Simulation summary

LDA on r2SCAN+rVV10 geometries run on a free-standing (100) film of 6 cation layers cut from polar orthorhombic (Pca21) Hf0.5Zr0.5O2, polar axis c, Hf and Zr in alternate planes, 1×2 cell, bare, doped with 1 Ta for Hf and 1 N for O per 51 Å² cell, dopants in the outermost cation layer at the face with the lower vacuum level before doping (remark: not checked against measurements; the doped film is only metastable) finished: solution energy (taking up monoclinic TaON and giving off monoclinic HfO2) = -0.054 eV per Ta, change on doping in the vacuum-level step (face with the higher vacuum level before doping minus face with the lower vacuum level before doping) = 0.23 eV